Computed values

According to DFT-PBEsol, a neutral Rh-site vacancy in CaLaRh2 [P4/mmm] (32-atom host supercell) has a density of states within about 0.4 eV of the Fermi level of 0.447 states/eV per atom. At the hybrid DFT (HSE06) level, NaBaTa2O6 [Cmmm] shows a density of states within about 0.4 eV of the Fermi level of 0.152 states/eV per atom. At the DFT (r2SCAN) level, Cd2Cu3Ga [P63/mmc] (remark: doubtful) shows a density of states within about 0.4 eV of the Fermi level of 0.184 states/eV per atom. At the r2SCAN+SOC level, substitutional Pb on the In site (4-fold site) in MgLa2Zn4In3 [C222] (substitution level 1/9) shows a density of states within about 0.4 eV of the Fermi level of 0.342 states/eV per atom. According to HSE12s, substitutional Ti on the Zr site (8-fold site) in Zr5Ga3 [P63/mcm] (substitution level 1/20) has a density of states within about 0.4 eV of the Fermi level of 0.684 states/eV per atom. According to optPBE-vdW, a neutral La-site vacancy (13-fold site) in MgLa2Y [C2/m] (32-atom host supercell) has a density of states within about 0.4 eV of the Fermi level of 1.372 states/eV per atom. At the DFT (r2SCAN) level, Sn2Si4CGe5 [R3] shows a density of states within about 0.4 eV of the Fermi level of 0.098 states/eV per atom. At the DFT-PBEsol level, IrNi6Cu3Ag2 [Immm] shows a density of states within about 0.4 eV of the Fermi level of 1.311 states/eV per atom, a spin polarisation near the Fermi level of -21.03 %, a largest spin moment on one atom of 0.319 μB and an energy of mixing from IrNi6Cu5 and IrNi6Ag5 in the Immm structure of 51.59 meV/atom. At the optPBE-vdW level, a neutral Ba vacancy in BaPt2P [I41/amd] (32-atom cell) shows a density of states within about 0.4 eV of the Fermi level of 0.442 states/eV per atom. At the HSEsol level, a neutral Sn interstitial in Sr3Zn2Sn2 [Immm] (35-atom cell) shows a density of states within about 0.4 eV of the Fermi level of 0.349 states/eV per atom. According to hybrid DFT (HSE06), a neutral Ir vacancy (next to 12 Ir) in Ir3Ni [P4/mmm] (32-atom cell) has a density of states within about 0.4 eV of the Fermi level of 0.769 states/eV per atom. At the DFT (LDA) level, Ta substituting for Nb in D022 NbPd3 [I4/mmm] (1 in 9) shows a density of states within about 0.4 eV of the Fermi level of 0.510 states/eV per atom. At the DFT (LDA) level, inverse perovskite Sc3InN shows a density of states within about 0.4 eV of the Fermi level of 0.476 states/eV per atom. According to DFT-PBEsol, Hf3TiMo4N4 [I4mm] has a density of states within about 0.4 eV of the Fermi level of 0.461 states/eV per atom, a shear modulus (Hill average) of 151.3 GPa, a Young's modulus (Hill average) of 382.5 GPa, a highest zone-centre vibration of the computed cell of 613.2 cm⁻¹, an energy of mixing from HfMoN and TiMoN in the P4/nmm structure of 14.82 meV/atom and a Poisson's ratio (Hill average) of 0.264. At the DFT-PBEsol level, P substituting for O in corundum-type V2O3 [R-3c] (1 in 24) (remark: doubtful: the cell isn't fully relaxed) shows a density of states within about 0.4 eV of the Fermi level of 0.578 states/eV per atom, a spin polarisation near the Fermi level of 26.11 %, a net spin moment of the cell of 16.34 μB and a largest spin moment on one atom of 0.990 μB. According to hybrid DFT (HSE06), Mg2Pd5PtB [I4mm] has a density of states within about 0.4 eV of the Fermi level of 0.223 states/eV per atom.